{"formula": "chalcopyrite magnesium silicon phosphide", "sg": "I-42d, #122", "case": "under uniaxial strain of -4.5% in the [110] direction", "xc": "GW (G₀W₀@r2SCAN)", "calculated lowest direct bandgap [eV]": 2.308, "observed": "unstrained MgSiP2 (chalcopyrite, I-42d): band gap = 2.03 eV (298 K, pseudodirect, E perpendicular to c, photoconductivity)"}
{"formula": "Ag2CuAl3", "sg": "P4/mmm, #123", "case": "lattice fixed to that of Rh2CuAl3", "xc": "optB88-vdW", "DOS within ~0.2 eV of EF [states/eV per atom]": 0.298}
{"formula": "PdHgIn4", "sg": "R-3m, #166", "xc": "PET-MAD-S 1.6 (machine-learned potential)", "volume per atom [Å^3/atom]": 24.0}
{"formula": "KSnP", "sg": "P63mc, #186", "xc": "GGA-PBEsol", "harmonic mean of the directional hole effective masses [m_0]": 0.382, "shear modulus (VRH average) [GPa]": 20.03, "Hill-averaged Young's modulus [GPa]": 49.54, "elastic stiffness c11 [GPa]": 67.87, "elastic stiffness c12 [GPa]": 20.23}
{"formula": "NdSH", "sg": "P4/nmm, #129", "xc": "revM06", "calculated energy gap [eV]": 1.77}
{"formula": "Ru2Mn", "sg": "P-3m1, #164", "case": "lattice fixed to that of Fe2Mn", "xc": "HISS", "total magnetic moment per atom [μB per atom]": 1.11}
{"formula": "RbRhS2", "sg": "R-3m", "xc": "RPA@r2SCAN", "remark": "doubtful: it includes the strain energy of another functional's geometry", "ΔHf [eV/atom]": -0.94}
{"formula": "Mn5Co6Cd", "sg": "Cmmm, #65", "xc": "GGA-PBEsol", "total magnetic moment per atom [μB per atom]": 1.60}
{"formula": "Nb6Fe7", "sg": "R-3m", "case": "on the lattice of Nb6V7", "xc": "GGA-PBEsol", "total magnetic moment per atom [μB per atom]": 0.80}
{"formula": "FeS2I", "sg": "C2/m", "xc": "HSE06 hybrid DFT", "total magnetic moment per atom [μB per atom]": 0.00}
{"formula": "MgHg2Te3", "sg": "P-3m1, #164", "xc": "HSE06 hybrid DFT", "DOS within ~0.2 eV of EF [states/eV per atom]": 0.435}
{"formula": "CsY5S8", "sg": "C2/m, #12", "xc": "MS-B86bl", "remark": "doubtful: it includes the strain energy of another functional's geometry", "ΔHf [eV/atom]": -2.09}